DFT results

1. NbIr2 (I4/mmm): BLYP minimum optical phonon frequency ω_min at the Γ point (imaginary modes negative) 30.44 cm⁻¹
2. InZr2 (P63/mmc): MACE-MPA-0 (machine-learned potential) minimum optical phonon frequency ω_min at the Γ point (imaginary modes negative) 67.81 cm⁻¹
3. Sn3SiGe4 (Cm), under 1.5 GPa: PET-OMAD-S (machine-learned potential) minimum optical phonon frequency ω_min at the Γ point (imaginary modes negative) 23.04 cm⁻¹
4. LiNa2PSe4 (I-4): PET-OMat-S (machine-learned potential) minimum optical phonon frequency ω_min at the Γ point (imaginary modes negative) 39.97 cm⁻¹
5. Cd7Se3Te4 (R3m): PET-MAD-S 1.6 (machine-learned potential) minimum optical phonon frequency ω_min at the Γ point (imaginary modes negative) 14.93 cm⁻¹
6. Pb2BaTe3 (P-3m1): PET-OMAD-S (machine-learned potential) minimum optical phonon frequency ω_min at the Γ point (imaginary modes negative) 42.09 cm⁻¹
7. Ba3Mg2Cu2P4 (P-3m1): r²SCAN minimum optical phonon frequency ω_min at the Γ point (imaginary modes negative) 52.33 cm⁻¹
8. AlCdSiN3 (P21), -1.5% (100) biaxial strain: r²SCAN minimum optical phonon frequency ω_min at the Γ point (imaginary modes negative) 116.8 cm⁻¹
9. Cu2ZnSnSe4 (I-42m), +2% biaxial strain in the (110) plane: LDA minimum optical phonon frequency ω_min at the Γ point (imaginary modes negative) 61.27 cm⁻¹
10. SnPtPd2 (P4/mmm), -4.5% equibiaxial strain in (001), other strain components zero: rVV10 minimum optical phonon frequency ω_min at the Γ point (imaginary modes negative) 107.3 cm⁻¹
11. 2H-niobium diselenide (P63/mmc), +4.5% (0001) biaxial strain: GFN1-xTB (tight binding) minimum optical phonon frequency ω_min at the Γ point (imaginary modes negative) -48.00 cm⁻¹
12. Al5P4As (I-4m2), under 2 GPa: PBEsol minimum optical phonon frequency ω_min at the Γ point (imaginary modes negative) 81.92 cm⁻¹, direction-averaged lattice contribution to the thermal conductivity at room temperature 39.17 W m-1 K-1, lattice thermal conductivity κ_⊥ (normal to c) at room temperature 45.48 W m-1 K-1, directionally averaged lattice thermal conductivity at room temperature without isotope scattering 39.17 W m-1 K-1
13. TiTeHI (R3m): PET-OMat-S+D3(BJ) (machine-learned potential) minimum optical phonon frequency ω_min at the Γ point (imaginary modes negative) 94.64 cm⁻¹
14. HgZnSeTe (P3m1): Stillinger-Weber (force field) minimum optical phonon frequency ω_min at the Γ point (imaginary modes negative) 22.48 cm⁻¹
15. cadmium oxide (Pm-3n): r²SCAN minimum optical phonon frequency ω_min at the Γ point (imaginary modes negative) 47.37 cm⁻¹, direction-averaged lattice contribution to the thermal conductivity at room temperature 5.312 W m-1 K-1, directionally averaged lattice thermal conductivity at room temperature without isotope scattering 5.394 W m-1 K-1
16. W2VCN2 (C2): r²SCAN minimum optical phonon frequency ω_min at the Γ point (imaginary modes negative) 218.3 cm⁻¹
17. Zr2As (I4/mmm), uniaxial strain ε = +2% along [001]: HSE06 minimum optical phonon frequency ω_min at the Γ point (imaginary modes negative) 99.59 cm⁻¹
18. vacancy-ordered double perovskite cesium zirconium bromide: r²SCAN minimum optical phonon frequency ω_min at the Γ point (imaginary modes negative) 29.35 cm⁻¹
19. InZr4MgC2 (P-6m2): HSE06 minimum optical phonon frequency ω_min at the Γ point (imaginary modes negative) 47.34 cm⁻¹
20. ThLiNSe (R-3m), [11-20]–[1-100] shear strain: +6.75%: PBE0-1/3 minimum optical phonon frequency ω_min at the Γ point (imaginary modes negative) 84.74 cm⁻¹
21. Cu2V3 (I4/mmm): PET-MAD-S 1.6 (machine-learned potential) minimum optical phonon frequency ω_min at the Γ point (imaginary modes negative) 146.2 cm⁻¹
22. KLi2F3 (I4/mmm), on the lattice of RbLi2F3: r²SCAN minimum optical phonon frequency ω_min at the Γ point (imaginary modes negative) 86.92 cm⁻¹, ⟨ε_∞⟩ 1.952, n_avg (long-wavelength limit, mean over directions) 1.397, optical birefringence (extraordinary minus ordinary) 0.000
23. gallium vanadate (I-4), under 4 GPa: PET-MAD-S 1.6 (machine-learned potential) minimum optical phonon frequency ω_min at the Γ point (imaginary modes negative) 147.0 cm⁻¹
24. Bi2Eu3 (P-3m1): SevenNet-0 (machine-learned potential) minimum optical phonon frequency ω_min at the Γ point (imaginary modes negative) 37.79 cm⁻¹